Calculated properties

DFT (PBEsol) run on La5RuTe4 [I4/m], (001) surface, 9.6 Å film finished: calculated energy band gap = 0.00 eV
HSE06 hybrid DFT run on CaZn2GaAl, (100) film, about 10 Å thick ({100} on the underlying tetragonal axes), with Cd for the outermost Al finished: calculated energy band gap = 0.00 eV